Calculated properties

| Crystal | Space group | Method | Remark | net magnetic moment μ [μB per atom] |
|---|---|---|---|---|
| BaGaSnF7 | P-1 | r2SCAN | - | 0.00 |
| Ni$_{4}$Sb$_{3}$Te$_{3}$ | No. 6 | r2SCAN | - | 0.00 |
| FeCuBa$_{2}$O$_{5}$ | No. 26 | r2SCAN+U | the magnetic order is undecided | 0.47 |
| Os$_{2}$ThB$_{2}$ | No. 70 | r2SCAN | - | 0.00 |
| AlPtK | No. 129 | r2SCAN+rVV10 | - | 0.00 |
| Cu$_{12}$La$_{5}$Ba$_{2}$ | No. 191 | r2SCAN | - | 0.00 |
| ThRa$_{2}$O$_{4}$ | No. 55 | r2SCAN | - | 0.00 |
| YNb6Sn6 | P6/mmm | r2SCAN | - | 0.00 |